W (wolfram) [Pm-3n], Rh in an interstitial position by DFT-r2SCAN (remark: not checked against measurements) => Rh defect formation energy (reference: elemental bulk Rh) 6.78 eV
Ti2CN [I41/amd], Pt replacing Ti, alloy with an ordered atomic arrangement by optB86b-vdW on r2SCAN geometries (remark: not checked against measurements) => heat of solution of platinum (references: bulk Pt and bulk Ti) 6.50 eV
RhSi (rhodium monosilicide) [Pnma], vanadium replacing Si, chemical potentials bounded by the elemental phases or spontaneous vacancy formation, competing compounds not considered by RPBE on r2SCAN geometries (remark: not checked against measurements) => defect formation energy of dissolved V, Rh-rich chemical potentials, bulk V reference 0.46 eV, defect formation energy of dissolved V, Si-rich chemical potentials, bulk V reference 2.04 eV
Ta2C (ditantalum carbide) [P-3m1], In replacing Ta by RPBE on r2SCAN geometries (remark: not checked against measurements) => heat of solution of indium (references: bulk In and bulk Ta) 3.42 eV